Computed values

formula; system; theory; shortest nonbonded distance from adsorbate C to surface O [Å]; largest change in C-O bond length on adsorption [Å]
CO₂ on the pristine trigonal α-quartz SiO₂ (0001) surface closed by siloxane bridges; molecular adsorption, coverage 0.70 nm⁻²; r²SCAN+rVV10; 2.96; 0.001